HfZr3Ni6 (Cm)
functional: HSE06
enthalpy of formation: -0.32 eV per atom

RaS4Sr3 (Cmmm)
functional: GAM
⟨ε∞⟩: 4.284
n∞ (orientational average): 2.070

Nb5Ta2 (C2/m), titanium-on-niobium substitution (next to 9 Nb and 5 Ta), 1 in 20
functional: r2SCAN
cell length a: 9.891 Å
cell length b: 4.673 Å
c-axis length: 5.473 Å
doped-site bond distance d_avg, averaged over the 14 nearest neighbours: 3.045 Å
relative change in volume per atom: -0.223 %

Pd2ScY (P4/mmm), (110) facet, 9.5 Å film
functional: r2SCAN
vacuum work function: 3.26 eV

Be12Pd (I4/mmm), nickel-on-palladium substitution, 1 in 4
functional: MACE-MPA-0 (machine-learned potential)
substitution energy: 0.58 eV

AuZr8 (I4/mmm), (001) facet, 8.4 Å film
functional: r2SCAN+SOC
remark: doubtful: it includes the strain energy of another functional's geometry
E_surf: 1.51 J/m²

Al8Fe5 (I-43m), silver-on-iron substitution (13-fold site), 1 in 10
functional: PBEsol
N(E) within ~0.4 eV of EF: 0.559 states/eV per atom
spin polarization near the Fermi level: -43.14 %
net magnetic moment of the simulation cell (spin only): 11.47 μB
largest single-site spin moment (m_max): 1.824 μB

ordered Al1.25Ga0.75GeO5 (P1)
functional: HSE06
remark: doubtful: it includes the strain energy of another functional's geometry
excess enthalpy over a mechanical mixture of Pnnm Ga2GeO5 and Pnnm Al2GeO5: 2.695 meV atom⁻¹

AgCu2Sc4Zn (R-3m)
functional: r2SCAN
N(E) within ~0.4 eV of EF: 0.755 states/eV per atom

MnPt7Si2 (I4/mmm)
functional: r2SCAN+rVV10
remark: not the ground state
calculated band gap: 0.00 eV

InGaF6 (R-3), (11-20) surface, 10.3 Å film
functional: LDA
remark: doubtful: it includes the strain energy of another functional's geometry
E_surf: 0.91 J/m²

HfO6Ti2 (Cm), neutral vacancy on the titanium sublattice (site 2 of 2), 36-atom cell, from the pure elements
functional: HSE06
remark: doubtful: the cell isn't fully relaxed
ΔEf: 16.35 eV

ordered In0.75Ga0.25P0.5As0.5 (R3m), germanium-on-arsenic substitution (site 3 of 4), 1 in 12
functional: r2SCAN
substitution energy: 1.47 eV

ordered HfS1.5Te0.5 (Pm), 2D slab, 1 layer
functional: HLE17
remark: doubtful
E_vac − E_CBM: 6.10 eV

Cu2MgSe2 (R-3m)
functional: HSE06
calculated band gap: 1.33 eV

Mg2GeSiN4 (Pmn21), In substituting for Si, 1 in 4
functional: r2SCAN+rVV10
calculated largest spacing between adjacent energy levels near the Fermi level: 2.633 eV
calculated highest occupied to lowest unoccupied eigenvalue gap: 0.000 eV

Bi2SY3 (P-3m1)
functional: vdW-DF2
remark: doubtful: it includes the strain energy of another functional's geometry
enthalpy of formation: -1.22 eV per atom

FeNi5Pd2 (I4/mmm), (100) facet, 7.3 Å film
functional: PBEsol
calculated band gap: 0.00 eV

V2Al (I4/mmm), neutral B interstitial, 27-atom cell, Al-rich
functional: r2SCAN
ΔEf: 0.80 eV

InGaAl3O8 (Cm)
functional: r2SCAN
average distance from Ga to its 4 nearest neighbors: 1.896 Å
average distance from In to its 4 nearest neighbors: 2.026 Å

ordered Sn0.1Si0.9 (Cm)
functional: r2SCANh
remark: doubtful: the k-points may have missed a band edge, or a crossing of bands
calculated largest spacing between adjacent energy levels near the Fermi level: 0.818 eV
calculated highest occupied to lowest unoccupied eigenvalue gap: 0.818 eV

A15 AlV3, niobium-on-aluminum substitution, 1 in 8
functional: PBEsol
substitution energy: 0.46 eV

Nb2ReSe8W (Pmm2), neutral antisite rhenium on the selenium sublattice (site 4 of 4), 24-atom cell
functional: r2SCAN+rVV10
largest single-site spin moment (m_max): 0.299 μB

B2 InRh, tin-on-rhodium substitution, 1 in 16
functional: r2SCAN
N(E) within ~0.4 eV of EF: 0.497 states/eV per atom